Computed values

Within HSE06 on r2SCAN+rVV10 geometries, a free-standing (101) film of 8 cation layers cut from polar orthorhombic (Pca21) HfO2 (polar axis c, with 1 × (O replaced by 2 F) on each face per 36 Å² cell) (remark: not checked against measurements; it may have no barrier to the lower form; only metastable; the k-mesh can miss a band edge) is found to have an ionisation energy EI on the P+ side of 7.08 eV, an ionisation energy at the polarisation's negative face of 9.55 eV, an electron affinity (positive polarization face) of 2.65 eV, a χ (P⁻ surface) of 5.13 eV and a calculated electronic band gap (counting any surface states) of 4.42 eV.

Within one-shot HSE06 on r2SCAN+rVV10 orbitals and geometries, an unsupported 5-cation-layer (111) slab cleaved from ferroelectric o-ZrO2 (Pca21) (top and bottom surfaces each with 2 adsorbed H2O per 46 Å² cell, polar direction c) (remark: not checked against measurements; it may have no barrier to the lower form; sensitive to the arrangement of H; only metastable; the k-mesh can miss a band edge) is found to have an ionisation energy EI on the P+ side of 6.67 eV, an ionisation energy at the polarisation's negative face of 7.95 eV, an electron affinity (positive polarization face) of 1.96 eV, a χ (P⁻ surface) of 3.24 eV and a calculated electronic band gap (counting any surface states) of 4.71 eV.